| Compound | Space group | Theory | Result | measured |
|---|---|---|---|---|
| Sr2In2SnPb | P3m1 | GGA-PBE | ρ_calc 6.010 g cm⁻³; average distance from each atom to its closest neighbor 3.123 Å; a 4.868 Å; average distance from the Sn site to its 3 nearest neighbors 2.956 Å | - |
| GaPO4 | I-4 | GGA-PBE | ρ_calc 2.921 g cm⁻³; average distance from each atom to its closest neighbor 1.597 Å; a 4.999 Å; c 7.492 Å; shortest distance between gallium and a neighbouring atom 1.844 Å | GaPO4 (trigonal, P3121): density = 3.567 g/cm³ |